Calculated properties

formula & system & method & remark & ΔE(free molecule + empty glass → pre-reaction complex) [eV] \\
\hline
amorphous organosilica (SiCOH) with a quarter of its siloxane linkages replaced by Si-CH$_{2}$-Si (represented by Si$_{32}$C$_{16}$O$_{48}$H$_{32}$) & reaction Si-C + NH3 → Si-NH2 + H-C of one molecule with one Si-C bond, at one 1.88 Å bond picked for a low transition state, with the attacked Si bonded to 1 O and 3 C, and the leaving C to 2 H and 2 Si at angles of 103°, 112° and 120° to the bond & r²SCAN on r²SCAN+rVV10 geometries & not checked against measurements; the glass is a bond-switching model & 1.03 \\
organosilicate glass (SiCOH) with CH3/Si = 1 (Si$_{22}$C$_{22}$O$_{33}$H$_{66}$ model) & reaction Si-CH3 + HCl → Si-Cl + CH4 of one molecule with one Si-CH3 bond, at one 1.84 Å bond picked for a low transition state, with the attacked Si bonded to 3 O and 1 C, and the leaving C to 3 H and 1 Si at angles of 111°, 111° and 112° to the bond & rev-vdW-DF2 on r²SCAN+rVV10 geometries & not checked against measurements; the glass is a bond-switching model & -0.50 \\
hydrogenated amorphous silicon carbonitride (SiCN:H) with 39% H (modelled as Si36N22C28H54) & reaction Si-CH3 + H2S → Si-SH + CH4 of one molecule with one Si-CH3 bond, at one 1.87 Å bond picked as typical, with the attacked Si bonded to 1 H and 3 C, and the leaving C to 3 H and 1 Si at angles of 105°, 113° and 114° to the bond & PBE0-D3(BJ) on r²SCAN+rVV10 geometries & not checked against measurements; the glass is a bond-switching model & -0.38 \\
a-SrTiO$_{3}$ & reaction Sr-O + H2O → Sr-OH + H-O of one molecule with one Sr-O bond, at one 2.63 Å bond picked for a low transition state, with the attacked Sr bonded to 7 O, and the leaving O to 1 Ti and 3 Sr at angles of 90°, 118° and 145° to the bond & PBE0-D3(BJ) on r²SCAN+rVV10 geometries & not checked against measurements; a learned potential made the glass; other bonds change too; the search is unsure in glasses with a metal & -1.05 \\